Task: estimate the PBEsol on HSE06 geometries result for substitutional As on the O site in sapphire (Al₂O₃) (charge 0, spin 1/2, about C2 symmetry, nucleus: O with 4 Al at 1.80 to 2.17 Å, 2.82 Å from the atom with the most spin, mean of 2 alike).
Answer: isotropic ¹⁷O hyperfine coupling a -7.76 MHz, axial ¹⁷O hyperfine coupling b (A∥ = a + 2b) -2.19 MHz, quadrupole coupling eQVzz/h of ¹⁷O 2.12 MHz and net spin on the atom (in its Voronoi cell) 0.013 electrons

Q: What does DFT-HSE06 give for N on O's site in alpha-quartz GeO2 (P3121) (charge 0, spin 1/2, about C1 symmetry, nucleus: O with 2 Ge at 1.74 to 1.75 Å, 3.29 Å from the atom with the most spin)?
A: The isotropic ¹⁷O hyperfine coupling a is -3.18 MHz, the axial ¹⁷O hyperfine coupling b (A∥ = a + 2b) is -1.03 MHz, the quadrupole coupling eQVzz/h of ¹⁷O is -7.53 MHz, the field-gradient asymmetry η is 0.63, the net spin on the atom (in its Voronoi cell) is 0.006 electrons and the net p spin on the atom (in its PAW sphere) is 0.004 electrons.